First-principles data

| compound | symmetry | functional | bare Drude plasma energy [eV] | smallest principal Drude plasma energy ħω_p [eV] | first (lowest) plasmon energy [eV] | energy width of the transparent range above the plasmon [eV] | solar absorptance αs (opaque) [%] | daylight transmission at 10 nm thickness [%] |
|---|---|---|---|---|---|---|---|---|
| Mg4SnSb | P4/mmm | r2SCAN | 4.84 | 4.71 | 1.46 | 0.00 | 50 | 37 |